First-principles data

At the GGA-PBEsol level, GaGeSb2 in R-3m, no. 166 shows a compression modulus of 67 GPa.
According to MACE-MPA-0 (machine-learned potential), CrCuTa2 in Fm-3m, no. 225 has a Voigt–Reuss–Hill shear modulus of 70.08 GPa, a modulus of elasticity (Hill average) of 192.1 GPa, a C11 of 306.3 GPa, a C12 of 218.7 GPa, a C44 of 96.01 GPa and an isotropic Poisson ratio (VRH) of 0.371.
At the v2-sregTM level, D0a NbNi3 (under uniaxial strain of +2% in the [010] direction, other dimensions fixed) shows a density of states N(E) averaged over approximately EF ± 0.2 eV of 0.680 states/eV per atom.
According to MACE-MPA-0 (machine-learned potential), C4CrHfSi2 in P3m1, no. 156 has a ΔEf of 0.1 eV per atom.